DFT results

compound  system  functional  remark  number of free carriers per dopant in the host's bands
Si₃Ge in the P-4m2 structure with 0.521% substitution of Si by N (1.9×10²⁰ cm⁻³)  ordered alloy, periodic array of neutral dopants, site beside 4 Si, at the undoped r2SCAN lattice, site symmetry m, no spin-orbit coupling  r2SCAN  not checked against measurements; one dopant per cell can't show mixed charge states  0.00
Tl-doped GaSb (F-43m, 5.5×10²⁰ cm⁻³, 3.12% of Ga sites substituted)  ordered neutral dopants, r2SCAN+rVV10 lattice parameters of the pristine host, spin-orbit coupling neglected  r2SCAN  not checked against measurements  0.00
GaAs:Ti (F-43m, N_Ti = 6.9×10²⁰ cm⁻³, 3.12% of Ga sites)  periodic array of neutral dopants, at the undoped r2SCAN lattice, site symmetry -42m, no spin-orbit coupling  r2SCAN  not checked against measurements; another form is close in energy, and other methods may prefer it; one dopant per cell can't show mixed charge states  0.00